{"compound": "rhombohedral V₃Mo₃RhGa", "space_group": "R3", "system": "superlattice period 1 + 1", "method": "LDA (VWN)", "average DOS within approximately ±0.4 eV of the Fermi level [states/eV per atom]": 1.110}
{"compound": "AlGaSSe2", "space_group": "Pmm2", "system": "2 + 2 superlattice", "method": "DFT (r2SCAN)", "volume [A^3/atom]": 27}
{"compound": "orthorhombic MnFe₆Pt", "space_group": "Pmm2", "method": "DFT-PBEsol", "volume [A^3/atom]": 12}
{"compound": "tetragonal ordered ScHf₀.₅Zr₀.₅N₂", "space_group": "P4/mmm", "system": "superlattice period 1 + 1", "method": "DFT (r2SCAN)", "ρ [g/cm³]": 7.456, "average nearest-neighbor distance [Å]": 2.245, "lattice parameter along the a axis [Å]": 3.199, "unit cell dimension c [Å]": 9.043, "mean Hf–neighbor distance (6 nearest neighbors) [Å]": 2.248, "mean Zr–neighbor distance (6 nearest neighbors) [Å]": 2.275}
{"compound": "orthorhombic ordered Al₀.₅In₀.₅Se", "space_group": "Pmmn", "system": "superlattice period 2 + 2", "method": "DFT-PBEsol", "volume [A^3/atom]": 23}
{"compound": "orthorhombic LaPdAlGa", "space_group": "Amm2", "system": "superlattice period 1 + 1", "method": "PET-MAD-S 1.6 (machine-learned potential)", "E_form [eV/atom]": -0.8}
{"compound": "TaMoVCrC2", "space_group": "Pm", "system": "1 + 1 superlattice", "method": "r2SCAN+rVV10", "average DOS within approximately ±0.4 eV of the Fermi level [states/eV per atom]": 0.627}
{"compound": "tetragonal NbNi", "space_group": "P4/mmm", "method": "SevenNet-l3i5 (machine-learned potential)", "remark": "doubtful: it relaxed to a cell whose proportions differ from the given one's by over 8%", "E_form [eV/atom]": -0.1, "experimental value": "NbNi (phase not stated): formation enthalpy = -45.2 kJ/mol"}